Q: What does HSE give for a neutral Co monovacancy in CoCNO2H5Cl2 (C2/c, No. 15) (48-atom cell) (remark: doubtful)?
A: The theoretical widest gap in the density of states around EF is 2.017 eV.

Task: estimate the r²SCAN result for CuPbF6 (11-20) (R-3, No. 148) (10.8 Å film).
Answer: electron affinity (EA) 7.6 eV

Task: estimate the MEAM (force field) result for the (001) surface of Pt2Ni (I41/amd) (22.8 Å film).
Answer: surface formation energy 2.2 J/m²

Task: estimate the GGA-PBEsol result for Na2PdZnO4 (P2/m).
Answer: cell parameter a 5.405 Å, length of lattice vector b 3.062 Å, c-axis length 5.559 Å, crystal density 5.389 g/cm3, mean nearest-neighbour distance 2.119 Å and lattice angle β of the conventional cell 109.3 deg

Q: What does r²SCAN give for Se at the Al position in CaTi2O4-type magnesium aluminum oxide (1 in 12)?
A: The substitution energy E_sub is 10.2 eV.

Q: What does r2SCAN+SOC give for Pt at the Pd position in Pd3Te8 (R-3, No. 148) (1 in 9) (remark: doubtful: it includes the strain energy of another functional's geometry)?
A: The substitution energy E_sub is 0.0 eV.

Q: What does HSE give for NbWGeSi3 (P4mm, No. 99)?
A: The electronic DOS in a window of about ±0.4 eV centered on the Fermi energy is 0.198 states/eV per atom.

Q: What does PET-OMat-S (machine-learned potential) give for Mn3Fe5Co (Imm2, No. 44)?
A: The cell volume per atom is 11 Å3/atom.

Task: estimate the PET-OMat-S (machine-learned potential) result for Ag at the Cu position in NaTl3Cu4Te2O12 (C2/m, No. 12) (1 in 8) (remark: not the ground state).
Answer: substitution energy E_sub 1.2 eV

Task: estimate the rVV10 result for a two-dimensional structure of Cu2VS4 (P-42m, No. 111) (1 layer).
Answer: electronic DOS in a window of about ±0.2 eV centered on the Fermi energy 0.981 states/eV per atom

Q: What does r²SCAN give for Ca3Ga2Ge4 (010) (C2/m, No. 12) (4.1 Å film)?
A: The surface formation energy is 0.9 J/m².

Q: What does DFT-LDA give for Cs2AgCoI5Cl (Cm, No. 8) (remark: doubtful: it includes the strain energy of another functional's geometry)?
A: The Cs2AgCoCl6–Cs2AgCoI6 mixing energy (P-3m1 endmembers as reference) is 4.978 meV per atom.

Task: estimate the MACE-MPA-0 (machine-learned potential) result for RhPdAgIn (F-43m, No. 216).
Answer: bulk modulus B 130 GPa

Task: estimate the GGA-PBEsol result for neutral antisite P on the Ga sublattice (site 4 of 5) in Ga5Al2P7 (R3m, No. 160) (42-atom cell, from the pure elements).
Answer: formation enthalpy 2.7 eV

Q: What does HSE give for Te at the Se position in a sheet of MgPSe3 (1 in 24)?
A: The electron affinity (EA) is 3.5 eV.

Q: What does HSE give for Ti3MoC4 (100) (I4/mmm, No. 139) (8.6 Å film)?
A: The workfunction is 4.0 eV.